Within PBEsol+D3(BJ), Li₅KF₆ (C2/m) (remark: doubtful) is found to have a reciprocal of the direction-averaged inverse hole effective mass of 2.563 m0. Within GGA-PBEsol, half-Heusler IrNbGe (under uniaxial strain of +1.5% in the [111] direction) is found to have a total energy per atom referenced to zero strain of 2.899 meV atom⁻¹ and a uniaxial stress (tension positive) of 3.685 GPa. Within HSE03, GaAgFr₂F₆ (Fm3̄m) ((111) in-plane biaxial strain of +1.5%, no out-of-plane cell relaxation) (remark: without LO-TO splitting) is found to have a highest Γ-point phonon frequency of 487 1/cm. CoLaH₆ (R3̄m) was studied in WC, where its calculated smallest direct gap equals 1.801 eV.